DFT results

Compound, Space group, Case, Method, Remark, Result
BiSbTe3, -, sheet, PBEsol, -, harmonic mean of the directional hole effective masses 0.474 m_e
Ag3In, "Cmmm, #65", -, LDA, doubtful, N(E) within ~0.2 eV of EF 0.318 states/eV per atom; mean Fermi speed 10.29 10⁵ m/s